- ordered Pt₅InAs₀.₅P₀.₅ (No. 47): DFT-PBEsol average volume per atom 15.9 Å³ per atom
- HfSSe (P3m1), Sb substituting for S (site 3 of 3), 1 in 12: PBE+D3(BJ) a 3.661 Å, lattice parameter c 17.89 Å, average distance from the dopant site to its 3 nearest neighbors 2.909 Å, change in average atomic volume 0.807 %
- ordered In₀.₈Al₀.₂P₀.₆Sb₀.₄ (No. 160), (010)-oriented surface, 4.3 Å film: DFT-PBEsol calculated direct band gap 1.706 eV
- cubic K2SiF6 (Fm-3m), (110) surface, 8.6 Å film: DFT-PBEsol average nearest-neighbor distance ⟨d_NN⟩ 1.940 Å, film thickness measured between the outermost atomic centers 7.955 Å, smallest interatomic separation 1.683 Å